Computed values

formula & space group & method & remark & energy of mixing from Rb2CdZn2O4 and Cs2CdZn2O4 in the C2/m structure [meV/atom] \\
\hline
CsRbCdZn2O4 & Cm & MACE-MPA-0+D3(BJ) (machine-learned potential) & doubtful: the cell and its end members may not have kept one structure & 4.411 \\